Calculated properties

Formula & Symmetry & Functional & Shortest distance from Au to another atom [Å] \\
\hline
Au$_2$Ag$_2$Ga & #15 & DFT-r2SCAN & 2.664 \\
VAu & #11 & DFT-r2SCAN & 2.751 \\
TiAu$_4$ & #12 & DFT-r2SCAN & 2.773 \\